{"compound": "ZrIrSn", "space_group": "P-62c", "system": "tin-site aluminum, 1/12 substitution", "method": "optB88-vdW", "remark": "doubtful: it includes the strain energy of another functional's geometry", "substitutional energy [eV]": -1.17}
{"compound": "NbIrCu4", "space_group": "F-43m", "system": "Pd substituting for Cu, 1 in 16", "method": "PET-OMat-S (machine-learned potential)", "substitutional energy [eV]": 0.25}
{"compound": "Zr5Co2Ga", "space_group": "I4/mcm", "system": "gallium-site cadmium, 1/4 substitution", "method": "HSE06", "remark": "doubtful: it includes the strain energy of another functional's geometry", "substitutional energy [eV]": 1.45}
{"compound": "orthorhombic LaYO3", "space_group": "Pnma", "system": "H substituting for O (4-fold site), 1 in 24", "method": "r2SCAN", "substitutional energy [eV]": 6.22}
{"compound": "ilmenite CdSnO3", "system": "cadmium-site indium, 1/8 substitution", "method": "r2SCAN", "substitutional energy [eV]": -0.18}
{"compound": "full-Heusler MnCo2Al", "system": "manganese-site molybdenum, 1/8 substitution", "method": "PBEsol", "substitutional energy [eV]": 0.24}
{"compound": "In3Te4", "space_group": "R-3m", "system": "S substituting for Te (3-fold site), 1 in 16", "method": "rVV10", "substitutional energy [eV]": -0.48}
{"compound": "chalcopyrite CuGaS2", "system": "sulfur-site antimony, 1/16 substitution", "method": "PBEsol", "substitutional energy [eV]": 2.15}
{"compound": "Ni2AuSe3", "space_group": "P-3m1", "system": "gold-site silver, 1/6 substitution", "method": "HSE06", "substitutional energy [eV]": -0.43}
{"compound": "Ga4N2PAs", "space_group": "Amm2", "system": "arsenic-site antimony, 1/6 substitution", "method": "PET-MAD-S 1.6 (machine-learned potential)", "substitutional energy [eV]": 1.62}
{"compound": "FeIr4", "space_group": "C2/m", "system": "iron-site zinc, 1/6 substitution", "method": "LDA", "remark": "doubtful: it includes the strain energy of another functional's geometry", "substitutional energy [eV]": -0.18}
{"compound": "Zn3S2Se", "space_group": "P3m1", "system": "selenium-site arsenic, 1/4 substitution", "method": "PET-OMat-S (machine-learned potential)", "substitutional energy [eV]": 1.84}
{"compound": "Zn2Sn2PSb3", "space_group": "C2", "system": "zinc-site gallium, 1/8 substitution", "method": "HSE06", "remark": "doubtful: it includes the strain energy of another functional's geometry", "substitutional energy [eV]": 0.60}
{"compound": "Nb4VC5", "space_group": "C2/m", "system": "Si substituting for C (next to 4 Nb and 2 V), 1 in 15", "method": "r2SCAN", "substitutional energy [eV]": 2.40}
{"compound": "Mg2SnSiAs4", "space_group": "I-4", "system": "magnesium-site calcium (site 2 of 2), 1/10 substitution", "method": "PET-MAD-S 1.6+D3(BJ) (machine-learned potential)", "substitutional energy [eV]": -0.62}
{"compound": "Sc4Ir7Ge6", "space_group": "Im-3m", "system": "germanium-site gallium, 1/12 substitution", "method": "PBEsol", "substitutional energy [eV]": 0.27}
{"compound": "Cs2PdSeTe", "space_group": "Cm", "system": "tellurium-site bismuth, 1/7 substitution", "method": "r2SCAN", "substitutional energy [eV]": 1.66}
{"compound": "CsScS2", "space_group": "R3m", "system": "P substituting for S (site 2 of 2), 1 in 14", "method": "r2SCAN", "substitutional energy [eV]": 3.32}
{"compound": "Sc2CoSnO6", "space_group": "R3", "system": "oxygen-site sulfur (site 1 of 2), 1/24 substitution", "method": "r2SCAN", "substitutional energy [eV]": 3.82}
{"compound": "Fe2Ni7", "space_group": "P-31m", "system": "nickel-site cobalt (next to 6 Fe and 6 Ni), 1/21 substitution", "method": "SevenNet-0 (machine-learned potential)", "substitutional energy [eV]": 0.03}
{"compound": "Hf2Zr2S3Se5", "space_group": "Pm", "system": "zirconium-site titanium (next to 1 S and 5 Se), 1/4 substitution", "method": "HSE06+D3(BJ)", "remark": "doubtful: it includes the strain energy of another functional's geometry", "substitutional energy [eV]": 0.93}
{"compound": "In2AlN2As", "space_group": "Imm2", "system": "Hg substituting for In, 1 in 10", "method": "PBEsol", "substitutional energy [eV]": 1.62}
{"compound": "Hf2CrMn3", "space_group": "R-3m", "system": "Fe substituting for Mn, 1 in 12", "method": "MACE-MPA-0 (machine-learned potential)", "substitutional energy [eV]": 0.17}
{"compound": "Zr4PtGa3", "space_group": "Pmm2", "system": "platinum-site palladium, 1/4 substitution", "method": "LDA", "remark": "doubtful: it includes the strain energy of another functional's geometry", "substitutional energy [eV]": 0.89}